Calculated properties

Ta occupying the Al site at the (211) twin boundary in θ-CuAl2, 2.71 solute atoms per nm²; r²SCAN (remark: may include another fault beside the boundary; the solute changed the boundary's structure); shortest tantalum-copper distance: 2.67 Å; shortest tantalum-aluminum distance: 2.70 Å; Bader charge on the tantalum solute: 0.44 e; expansion normal to the boundary relative to the clean boundary: 0.01 Å